Neutral V<sub>Ba</sub> in cubic barium titanate (space group Pm-3m, no. 221) (40-atom cell, from the pure elements) was studied in rSCAN (remark: doubtful: it includes the strain energy of another functional's geometry), where its defect formation energy equals 9.62 eV.

Neutral V<sub>Sc</sub> (site 2 of 3) in monoclinic ordered In<sub>0.5</sub>Sc<sub>0.5</sub>N (space group Cm, no. 8) (36-atom cell, from the pure elements) was studied in r²SCAN+D3(BJ)-ATM (remark: doubtful: it includes the strain energy of another functional's geometry), where its defect formation energy equals 10.53 eV.

Neutral In<sub>Ga</sub> (site 2 of 2) in monoclinic Al<sub>3</sub>Ga<sub>2</sub>InN<sub>6</sub> (space group Cm, no. 8) (36-atom cell, from the pure elements) was studied in vdW-DF (remark: doubtful: it includes the strain energy of another functional's geometry), where its defect formation energy equals 1.61 eV.

Within SCAN, a neutral O vacancy (site 6 of 8) in Mg3In2SiO8 (space group P1) (28-atom cell, from the pure elements) (remark: doubtful: it includes the strain energy of another functional's geometry) is found to have a defect formation energy of 5.18 eV.

A neutral Te-on-In antisite in InSbSeTe2 (space group R3m) (35-atom cell, from the pure elements) was studied in DFT-LDA (remark: doubtful: it includes the strain energy of another functional's geometry), where its defect formation energy equals 1.20 eV.

Within DFT (PBE), a neutral S-on-Ta antisite in a sheet of TaS2 (36-atom cell, S-rich) (remark: doubtful: it includes the strain energy of another functional's geometry) is found to have a defect formation energy of 1.29 eV.

Within MACE-MPA-0 (machine-learned potential), a neutral Ti vacancy (next to 6 N) in Ti3CN2 (space group P-3m1) (24-atom cell, from the pure elements) is found to have a defect formation energy of 4.40 eV.

Neutral V<sub>O</sub> (site 4 of 8) in monoclinic Ti<sub>3</sub>GeO<sub>8</sub> (space group Pm, no. 6) (24-atom cell, from the pure elements) was studied in r²SCAN+rVV10 (remark: doubtful: it includes the strain energy of another functional's geometry), where its defect formation energy equals 4.25 eV.